1. cesium lithium chloride CsLi<sub>2</sub>Cl<sub>3</sub> in I4/mmm: r2SCAN+rVV10 magnetic moment per atom 0.00 μB per atom
2. tetragonal thorium diarsenide: r2SCAN magnetic moment per atom 0.00 μB per atom
3. ZrTe<sub>2</sub>Se in P2<sub>1</sub>/m: optB86b-vdW magnetic moment per atom 0.00 μB per atom
4. intermetallic MgPtGa in Pnma: r2SCAN magnetic moment per atom 0.00 μB per atom
5. cesium barium rhodium germanide CsBaRh<sub>4</sub>Ge<sub>4</sub> in Cmmm: r2SCAN magnetic moment per atom 0.00 μB per atom
6. barium molybdenum phosphide BaMo<sub>4</sub>P<sub>4</sub> in Cmmm: PBE magnetic moment per atom 0.00 μB per atom
7. dolomite-type barium titanium borate: r2SCAN magnetic moment per atom 0.00 μB per atom
8. intermetallic LuRhBi in F-43m: r2SCAN+rVV10 magnetic moment per atom 0.00 μB per atom